Computed values

With RPBE on r2SCAN geometries, we obtain for the indium recoil atom in ordered In0.5Ga0.5As (CuAu-ordered zinc-blende lattice, recoiling atom coordinated by 4 As, 144-atom supercell at 0 K, launched roughly 3° away from [-1-1-1] (67° from the nearest bonded neighbour), 2.1 Å impact parameter on the As atom 4.3 Å ahead, one trajectory, recoil energy 9.09 eV) (remark: not checked against measurements) a total formation energy of the relaxed residual defects of 4.04 eV.

With r2SCAN, we obtain for MgAl2O4 (Fd-3m) (spinel structure, in tension along [100], other stresses relaxed) (remark: past the first instability in r2SCAN) a true tensile stress at 17.5% strain of 25.1 GPa, a true tensile stress at 20% strain of 25.9 GPa, a true tensile stress at 22.5% strain of 26.1 GPa, a true tensile stress at 25% strain of 25.8 GPa and a true tensile stress at 27.5% strain of 25.1 GPa.

Calculations on a Ga atom (neighbours O at 1.81, 1.83 and 1.91 Å; H at 1.52 Å; nearest metal In at 3.01 Å; 1.52 Å from the defect) at an O vacancy with one H 3.5 Å away (charge -1; as H on metal; the missing O was bonded to 1 In, 1 Ga and 1 Zn; the metals nearest to the vacant site are Zn at 1.7 Å, In at 1.9 Å, In at 2.4 Å, Zn at 3.3 Å and In at 3.4 Å) in a-InGaZnO (In:Ga:Zn = 2:1:2) with r2SCAN (remark: not checked against measurements; a learned potential made the glass; it may ionize in a larger cell; metals trap two of the electrons, and in HSE06 such forms are almost never as stable as charge +1; without the cell's charged background, about 0.2 eV higher per unit of positive charge; with the core hole its sign may differ) yield an initial-state Ga 1s core-level binding energy shift relative to the Ga average in the defect-free film of 0.21 eV and a change in the atom's initial-state Ga 1s binding energy on introducing the defect of 0.15 eV.

Calculations on the third transition state in the aqueous cleavage of the Si-O bond of SiF3-OTi(OH)3 (a cluster model of a silicate of Ti) by HF with H3O⁺ (3 further explicit waters, etchant at 1 mol/L, its parts already together, associative path; at this point: Si-O breaks and H transfer) with B3LYP-D4/C-PCM yield a Si–O distance to the leaving group of 2.389 angstrom and a modulus of the imaginary frequency ωi of 77 1/cm.

Calculations on substitutional Hf on the Al site adjacent to substitutional Sc on the Al site in Al1 N1 (charge 0, spin 1/2, about C1 symmetry, nucleus: Al with 4 N at 1.88 to 1.89 Å, 5.32 Å from the atom with the most spin) with HSE06 yield an aluminum-27 nuclear quadrupole coupling eQV_zz/h of 1.79 MHz, an asymmetry parameter of the electric-field-gradient (EFG) tensor of 0.57, a local spin population from Voronoi analysis of 0.005 electrons, a s-orbital spin population in the atom's PAW sphere of 0.002 electrons and a p-orbital spin population in the atom's PAW sphere of 0.002 electrons.

With r2SCAN, we obtain for interstitial F at the coincidence interface of C54 TiSi2(001) with N-terminated wurtzite AlN(000-1) (most stable interstitial site that displaces no host atom, one solute atom per 0.79 nm², matched at 4:9 surface cells, rotated by 0.1°, AlN strained by 2.5% and 1.9%, with a the shortest axis and c the longest) (remark: not checked against measurements; an idealized interface, with no sites tried inside the AlN) an E_seg relative to a bulk TiSi2 interstitial site (negative = bound) of -3.13 eV.

With HSE06, we obtain for substitutional Au on the Ga site in Ga1 N1 (charge +1, spin 3/2, about C3v symmetry, nucleus: Ga with 4 N at 1.94 to 1.96 Å, 3.23 Å from the atom with the most spin, mean of 3 alike) (remark: the isotropic part lacks core polarization) a gallium-69 hyperfine parameter along the principal axis of weakest coupling of -15.3 MHz, an intermediate-magnitude principal value of the ⁶⁹Ga hyperfine tensor of -17.3 MHz and a gallium-69 hyperfine parameter along the principal axis of strongest coupling of -18.3 MHz.

Calculations on the post-reaction complex of the gas-phase protolysis Sn(N(CH3)2)4 + CH3OH → Sn(N(CH3)2)3(CH3O) + HN(CH3)2 (spin multiplicity 1) with PW6B95-D3(BJ)//ωB97X-D3(BJ) (remark: not checked against measurements) yield a relative enthalpy at 298 K (vs. separated reactants) of -66.5 kJ mol⁻¹.

With rev-vdW-DF2, we obtain for CH2CH2OH on Ru(0001) with 1.9 preadsorbed MeCp ligands per nm² (supercell area of 1.59 nm²) a shortest C–Ru bond length between adsorbate and surface of 2.16 angstrom, a shortest O–Ru bond length between adsorbate and surface of 2.25 angstrom, a maximum C–H bond distance in the adsorbate of 1.11 angstrom, a C-C bond length of the adsorbed species of 1.51 angstrom, a C–O bond length in the adsorbate of 1.47 angstrom and an O–H bond length in the adsorbate of 0.99 angstrom.

Calculations on the etch step (*O)SiF(CH3)2 + HF(g) → *OH + SiF2(CH3)2(g) (HF breaking the last Si-O back bond) on α-cristobalite SiO2(101) surface with 4.9 single silanols/nm² (cell area 1.63 nm²) with r2SCAN+rVV10 (remark: not checked against measurements) yield an E_ads of the reactant (negative if bound) of -0.72 eV, an energy of reaction for infinitely separated reactants and products of -0.07 eV, an E(adsorbed products) − E(separated reactants) of -0.56 eV and an E_des of the gaseous product of 0.49 eV.

With optB88-vdW//rev-vdW-DF2, we obtain for chemisorbed atomic P adlayer on mixed Al/Cu-terminated θ-CuAl2(101) (supercell area of 1.41 nm²) (remark: not checked against measurements; the surface itself rearranges) a mean energy of formation per adsorbate from PH3(g) and H2(g) at 6.4 per nm² of -0.79 eV and a mean energy of formation per adsorbate from PH3(g) and H2(g) at 8.5 per nm² of -0.70 eV.

Calculations on gaseous HfCl4(NHMe2) (name: tetrachloro(dimethylamine)hafnium) with binary-encounter-Bethe (BEB) theory on G0W0 levels//ωB97X-D3(BJ) (remark: not checked against measurements) yield an electron-impact TICS at 100 eV of 25.2 Å², an electron-impact TICS at 200 eV of 19.6 Å², an electron-impact TICS at 500 eV of 11.3 Å² and an electron-impact TICS at 1000 eV of 6.82 Å².